Calculated properties

AuIn2 [Fm-3m], Hg substituting for Au, 1 in 8 by r²SCAN-L (remark: doubtful: it includes the strain energy of another functional's geometry) → ΔE_sub 0.91 eV
Hf5Si3 [P63/mcm], In substituting for Hf (15-fold site), 1 in 20 by r2SCAN → ΔE_sub 2.16 eV
Ru6ZrSc5 [C2/m], Y-on-Sc substitution (site 3 of 3), 1-in-10 replacement by r2SCAN → ΔE_sub 0.73 eV
Al2ZnTe4 [P-42m], In-on-Al substitution, 1-in-8 replacement by SevenNet-l3i5 (machine-learned potential) → ΔE_sub 0.37 eV
rock-salt PbSe [Fm-3m], Ni substituting for Pb, 1 in 16 by r2SCAN → ΔE_sub 1.79 eV
NaKC2 [Pnma], Sr-on-K substitution, 1-in-8 replacement by PBEsol → ΔE_sub 0.42 eV
La9ScSn2 [P4/mmm], Ga substituting for Sn, 1 in 4 by PET-MAD-S 1.6 (machine-learned potential) (remark: doubtful: it relaxed to a cell whose proportions differ from the given one's by over 8%) → ΔE_sub 0.94 eV
L10 NiFe [P4/mmm], Co substituting for Fe, 1 in 16 by SevenNet-l3i5 (machine-learned potential) → ΔE_sub 0.15 eV
Pb5S2Te3 [C2/m], Se-on-Te substitution (site 1 of 2), 1-in-9 replacement by vdW-DF2 (remark: doubtful: it includes the strain energy of another functional's geometry) → ΔE_sub -0.36 eV
Ti2Co6B [Fm-3m], Pt substituting for Co, 1 in 24 by r2SCAN (remark: doubtful) → ΔE_sub -0.63 eV
Fe6BGe2 [P-62m], Si-on-Ge substitution, 1-in-6 replacement by r²SCAN+rVV10 (remark: doubtful: it includes the strain energy of another functional's geometry) → ΔE_sub -0.68 eV
Sn3Au4Ba2Sb [C222], Ag-on-Au substitution (site 1 of 3), 1-in-12 replacement by HSE06 → ΔE_sub 0.40 eV
Ga3In [P4mm], Cd-on-In substitution, 1-in-8 replacement by r2SCAN (remark: doubtful: it relaxed to a cell whose proportions differ from the given one's by over 8%) → ΔE_sub -0.40 eV
AlGaNiRu [Pmmm], Sn-on-Al substitution, 1-in-8 replacement by PBEsol → ΔE_sub 1.87 eV
ScLiNa2Cl6 [R3], Cd-on-Na substitution (site 2 of 2), 1-in-6 replacement by r²SCAN+rVV10 → ΔE_sub 3.41 eV
Al3Ru2 [I4/mmm], Au-on-Al substitution (next to 6 Al and 8 Ru), 1-in-15 replacement by SevenNet-0 (machine-learned potential) → ΔE_sub 2.21 eV
TaSe2 [P-6m2], Pd substituting for Ta (site 1 of 3), 1 in 16 by r2SCAN (remark: doubtful: it includes the strain energy of another functional's geometry) → ΔE_sub 1.76 eV
Nb6TiHf [Cmmm], W-on-Nb substitution (next to 2 Hf, 10 Nb and 2 Ti), 1-in-24 replacement by r2SCAN → ΔE_sub 0.02 eV
D022 Al3V, Rh-on-Al substitution (site 2 of 2), 1-in-27 replacement by MS1 (remark: doubtful: it includes the strain energy of another functional's geometry) → ΔE_sub -0.47 eV
HfSiO4 [I41/amd], Pd-on-Hf substitution, 1-in-8 replacement by SevenNet-0 (machine-learned potential) (remark: doubtful) → ΔE_sub 11.98 eV
V5Al [C2/m], Ta substituting for V (site 2 of 3), 1 in 20 by HSE06 → ΔE_sub 0.29 eV
Zr3RuRh2 [P4/mmm], Mn substituting for Ru, 1 in 4 by LDA (remark: doubtful: it includes the strain energy of another functional's geometry) → ΔE_sub 0.84 eV
Zr3Ti3Ge2P [P-62m], Nb substituting for Ti, 1 in 9 by HSE06 (remark: doubtful: it includes the strain energy of another functional's geometry) → ΔE_sub 0.43 eV
W2MgO6 [Pmn21], Li-on-Mg substitution, 1-in-4 replacement by HSE06 → ΔE_sub -0.46 eV
WCrFeAl [F-43m], Ge substituting for Al, 1 in 8 by r2SCAN (remark: doubtful: the cells may be in different spin or electronic states, so their differences needn't come from the stated change) → ΔE_sub 2.51 eV
La2CoGe2 [C2/m], Y substituting for La (11-fold site), 1 in 12 by AM05 (remark: doubtful: it includes the strain energy of another functional's geometry) → ΔE_sub 0.03 eV
La3LuO6 [Pm], N substituting for O (site 1 of 6), 1 in 18 by TM (remark: doubtful: it includes the strain energy of another functional's geometry) → ΔE_sub 5.33 eV
CuCo7 [Fm-3m], Au-on-Cu substitution, 1-in-4 replacement by r2SCAN → ΔE_sub 0.58 eV
ScY2LaP4 [P2/m], Sn-on-P substitution (next to 1 La, 2 Sc and 3 Y), 1-in-16 replacement by BLYP (remark: doubtful: it includes the strain energy of another functional's geometry) → ΔE_sub 2.74 eV
Nb8Na3K3P5O35 [R32], N-on-O substitution (site 6 of 7), 1-in-35 replacement by TM (remark: doubtful: it includes the strain energy of another functional's geometry) → ΔE_sub 2.92 eV
SnPb2Se2Te [P-3m1], Cl-on-Te substitution, 1-in-4 replacement by PBEsol → ΔE_sub -0.65 eV
ZnCdSi2P4 [I-4], Hg-on-Cd substitution, 1-in-5 replacement by r2SCAN → ΔE_sub 0.62 eV